DFT results

Crystal, Space group, Case, Theory, Remark, Result
Cr2La2O3Se2, I4/mmm, -, r²SCAN+SOC, not the ground state, DOS within ~0.2 eV of EF 0.271 states/eV per atom; largest on-site spin moment 3.719 μ_B; maximum absolute m_orb over all atomic sites 0.019 μ_B
Bi2SnAu3, I4/mmm, -, SevenNet-0 (machine-learned potential), without LO-TO splitting, highest phonon wavenumber at q = 0 (without LO–TO splitting) 106 cm⁻¹
CdSnSe2, P4/mmm, on the lattice of CdHgSe2, HSE06, -, computed energy band gap 0.00 eV
InCs2As, Amm2, -, r2SCAN, doubtful, me* 0.86 m₀
Zn2Mg2BeTe5, R3m, "uniaxial [1-100] strain of +2.4%, laterally clamped", HSE06, -, computed lowest direct bandgap 2.503 eV
GaZnPdRh, Cmm2, -, HSE06, -, computed energy band gap 0.00 eV
Zn3AuRh2, Cmmm, -, r2SCAN, -, volume 13.9 Å³ per atom
GaNi4Lu, F-43m, -, HSE06, without LO-TO splitting, highest phonon wavenumber at q = 0 (without LO–TO splitting) 349 cm⁻¹
InYI4, C2/m, -, rVV10, without LO-TO splitting, highest phonon wavenumber at q = 0 (without LO–TO splitting) 169 cm⁻¹
In6P5Sb, C222, -, PET-MAD-S 1.6 (machine-learned potential), -, compression modulus 60 GPa
ordered In0.5Al0.5N, Pmc21, "(010)-plane biaxial strain: -2.4%, cell clamped out of plane", r²SCAN-L, -, energy difference ΔE with respect to the unstrained lattice 19.46 meV atom⁻¹; average in-plane stress (tensile positive) -10.28 GPa
CaSrNCl, P-3m1, -, PET-OMat-S (machine-learned potential), -, volume 21.4 Å³ per atom